CdHgZn6TeSe7 (Cm) | HSEsol (remark: doubtful: it includes the strain energy of another functional's geometry) | ΔE_mix vs. Cm CdHgZn6Te8 and Cm CdHgZn6Se8: 10.68 meV per atom
ordered Cd0.125Hg0.125Zn0.75Te0.875Se0.125 (Cm, #8) | HSE06 (remark: doubtful: it includes the strain energy of another functional's geometry) | ΔE_mix vs. Cm CdHgZn6Te8 and Cm CdHgZn6Se8: 9.328 meV per atom